First-principles data

With vdW-DF-cx, we obtain for a neutral Mo-on-Zr antisite in C15 ZrMo2 (Fd-3m) (24-atom cell, Mo-rich) (remark: doubtful: it includes the strain energy of another functional's geometry) a formation energy of 1.45 eV.

Calculations on InAl3AsSb3 (Pm, No. 6) with DFT-PBEsol yield a longitudinal speed of sound in a polycrystal of 4.457 km/s, a transverse speed of sound in a polycrystal of 2.472 km/s and an elastic Debye temperature of 267.5 K.